First-principles data

crystal & space group & method & remark & energy of mixing from La2CoPdC and La2CoAuC in the P4/mmm structure [meV/atom] \\
\hline
La₄Co₂PdAuC₂ & I4/mmm & r²SCAN & doubtful: the cell and its end members may not have kept one structure & -0.240 \\